First-principles data

the electron-induced heterolytic cleavage HfCl(NH₃) → Hf(NH₃)⁺ + Cl⁻ in the gas phase was studied in PBE0-D3(BJ)//ωB97X-D3(BJ) (remark: not checked against measurements), where its thermochemical threshold energy at 0 K equals 7.31 eV.